ThIr3(0001) surface (#166); r2SCAN; specific surface energy 1.99 J m-2
Mg7MnSc16O32 (P-43m), (100) surface; r2SCAN (remark: may be polar); specific surface energy 1.82 J m-2
PtO2 (P63mc), (10-10) surface; r²SCAN+rVV10; specific surface energy 2.31 J m-2
Ti3N2 (R-3c), (01-15) surface; r2SCAN; specific surface energy 2.60 J m-2
Ga9As8N(1-11) surface (#1); r2SCAN (remark: may be polar); specific surface energy 0.85 J m-2
K2TeSe3(102) surface (#14); r²SCAN+rVV10; specific surface energy 0.23 J m-2
Ta8Ir(3-1-21) surface (#148); r2SCAN; specific surface energy 2.91 J m-2
Y2Mn3RuGe4(102) surface (#115); r2SCAN; specific surface energy 1.34 J m-2